Calculations on orthorhombic CaCl₂ (space group Pnnm, orthorhombic) with DFT-LDA yield a softest optical mode frequency at q = 0 (negative if unstable) of 62.47 1/cm.

With GGA-PBE, we obtain for AuAgO (space group Cmme, orthorhombic) an electron effective mass m* of 0.44 m₀.